Simulation summary

r2SCAN with HSE06 band edges run on GaAl3P4 in P-43m, W on Ga's site, an ordered alloy (remark: such peaks were too low in GaN) finished: peak emission energy E_em for hole capture at charge 0 (if radiative) = 1.52 eV
r2SCAN with HSE06 band edges run on cubic Al3InP4 in P-43m, substitutional antimony on the phosphorus site (Sb_P), ordered phase of the alloy (remark: such peaks were too low in GaN) finished: emission peak energy for radiative electron capture in charge state +1 = 2.03 eV
r2SCAN+rVV10 with HSE06 band edges run on cristobalite-like GeSe2 in I-42d, iron interstitial (Fe_i) (remark: a lower state may be missing; such peaks were too low in GaN) finished: peak emission energy E_em for hole capture at charge -1 (if radiative) = 1.00 eV
r2SCAN+rVV10 with HSE06 band edges run on triclinic Ge4S3Se in P-1, substitutional iridium on the germanium site (Ir_Ge), ordered alloy, Wyckoff position 2i with 2 S and 1 Se neighbors at an average distance of 2.48 Å (remark: a charge may not be stable; such peaks were too low in GaN) finished: emission peak energy for radiative electron capture in charge state 0 = 0.59 eV
r2SCAN with HSE06 band edges run on cubic AlAs8Ga7 in F-43m, substitutional carbon on the gallium site (C_Ga), ordered compound, not a random alloy, Wyckoff site 4a, 4 × As at d_avg = 2.46 Å (remark: such peaks were too low in GaN; this method missed its lab check on levels) finished: peak emission energy E_em for hole capture at charge 0 (if radiative) = 0.90 eV
r2SCAN with HSE06 band edges run on rhombohedral O6Pb2TiZr in R3m, substitutional iridium on the titanium site (Ir_Ti) (remark: such peaks were too low in GaN) finished: emission peak energy for radiative electron capture in charge state 0 = 1.48 eV
r2SCAN+rVV10 with HSE06 band edges run on 2H-MoSe2, substitutional platinum on the molybdenum site (Pt_Mo) (remark: such peaks were too low in GaN) finished: emission peak energy for radiative electron capture in charge state 0 = 0.55 eV
r2SCAN with HSE06 band edges run on zircon-type O4SiZr, chlorine interstitial (Cl_i) (remark: a lower state may be missing; such peaks were too low in GaN) finished: emission peak energy for radiative electron capture in charge state 0 = 2.09 eV